PBEsol gives CeNiMg3Al [Cmcm] a density of states within about 0.4 eV of the Fermi level of 1.871 states/eV per atom, a spin polarisation near the Fermi level of 39.63 % and a largest spin moment on one atom of 0.600 μB.

r2SCAN predicts that Sc2GeTe [P63/mmc] has a density of states within about 0.4 eV of the Fermi level of 0.202 states/eV per atom.

PBEsol gives Mn5Co6Ge (manganese cobalt germanide) [Immm] (-1% [001] uniaxial strain) a density of states within about 0.4 eV of the Fermi level of 0.653 states/eV per atom, a spin polarisation near the Fermi level of 76.42 %, a largest spin moment on one atom of 2.785 μB, an energy relative to the unstrained cell of 1.080 meV/atom and a uniaxial stress, positive in tension of -3.125 GPa.

PBEsol gives TiZrN2 (titanium zirconium nitride) [C2/m] (+1.6% strain along [010], no Poisson relaxation) a density of states within about 0.4 eV of the Fermi level of 0.391 states/eV per atom, an energy relative to the unstrained cell of 3.818 meV/atom and a uniaxial stress, positive in tension of 7.304 GPa.